Calculations on the reaction HCOOH* → HCO* + OH* on Mo(110) precovered with 1.1 PhMe per nm² (1.75 nm² cell) with harmonic transition-state theory on RPBE//rev-vdW-DF2 (remark: any barrier to entering the layer is left out) yield a log10(reaction probability per collision from the gas) at 300 °C, site blocking by the layer ignored of -1.9.
With harmonic transition-state theory on r2SCAN+rVV10//rev-vdW-DF2, we obtain for AlH(CH₃)₂* → AlH(CH₃)* + CH₃* over CoAl(110) terminated by Al and Co, CH₃ precoverage 6.6 nm⁻² (supercell area of 0.91 nm²) (remark: the same calculation in rev-vdW-DF2 missed its lab check on clean surfaces' barriers; the saddle has no imaginary mode on a rigid slab; the energy of spin polarization is rev-vdW-DF2's; the layer rearranges into a higher form than its reference, and a lower one may exist; the slab's lower magnetic state isn't used) a log10(reaction probability per collision from the gas) at 300 °C, site blocking by the layer ignored of 0.0.
Calculations on SiH₂I₂* → SiH₂I* + I* on the Si-terminated tetragonal MoSi₂(112) surface with 2.4 (CH₃)₃CN/nm² preadsorbed (supercell area of 1.65 nm²) with harmonic transition-state theory on r2SCAN+rVV10//rev-vdW-DF2 (remark: the same calculation in rev-vdW-DF2 missed its lab check on clean surfaces' barriers; any barrier to entering the layer is left out) yield a log10(reaction probability per collision from the gas) at 300 °C, site blocking by the layer ignored of -4.8.
With harmonic transition-state theory on RPBE//rev-vdW-DF2, we obtain for the reaction Co(iPr-dad)2* → Co(CH3CH(CH3)NCHCNCH(CH3)CH3)(iPr-dad)* + H* on Co/Si-terminated CoSi(100) precovered with 20.5 Co per nm² (1.56 nm² cell, iPr-dad: 1,4-diisopropyl-1,4-diazabutadiene) (remark: the surface itself rearranges; may include the slab's own magnetism; DFT didn't follow the whole path; may be too fast, as any rise to the separated fragments isn't counted) a log10 of the fraction of gas-phase collisions with the surface that lead to reaction at 300 °C of -11.8.
Calculations on the reaction Rh(acac)(cod)* → Rh(cyclo[CH2CH2CHCHCH2CHCHCH])(acac)* + H* on Rh(111) precovered with 5.7 NH per nm² (1.57 nm² cell, acac: acetylacetonate, cod: 1,5-cyclooctadiene) with harmonic transition-state theory on optB88-vdW//rev-vdW-DF2 (remark: the same calculation in rev-vdW-DF2 missed its lab check on clean surfaces' barriers; any barrier to entering the layer is left out; may be too fast, as any rise to the separated fragments isn't counted) yield a log10(reaction probability per collision from the gas) at 300 °C, site blocking by the layer ignored of -9.3.
With harmonic transition-state theory on optB88-vdW//rev-vdW-DF2, we obtain for NH₃* → NH₂* + H* on Ru(0001) precovered with 2.9 CH₂CHCH₂/nm² (supercell area of 1.02 nm²) (remark: the same calculation in rev-vdW-DF2 missed its lab check on clean surfaces' barriers; any barrier to entering the layer is left out) a log10(reaction probability per collision from the gas) at 300 °C, site blocking by the layer ignored of -4.6.
Calculations on the reaction Ru(CO)4* → Ru(CO)3* + CO* on Ru/Si-terminated CsCl-type RuSi(110) precovered with 4.1 CO per nm² (supercell area of 0.97 nm²) with harmonic transition-state theory on rev-vdW-DF2 (remark: this method missed its lab check on clean surfaces' barriers; the barrier may be too high, as the path starts above the reactants' lowest state; the saddle has no imaginary mode on a rigid slab; may be too fast, as any rise to the separated fragments isn't counted) yield a log10(reaction probability per collision from the gas) at 300 °C, site blocking by the layer ignored of 0.0.
With harmonic transition-state theory on optB88-vdW//rev-vdW-DF2, we obtain for Al(C₂H₅)₃(ads) → Al(C₂H₅)₂(ads) + C₂H₅(ads) on Al₃Ta(110) (Al termination, Ta precoverage 17.9 nm⁻²) (supercell area of 1.4 nm²) (remark: the same calculation in rev-vdW-DF2 missed its lab check on clean surfaces' barriers; no saddle, as the path falls straight to the products; may be too fast, as any rise to the separated fragments isn't counted) a log10 of the fraction of gas-phase collisions with the surface that lead to reaction at 300 °C of 0.0.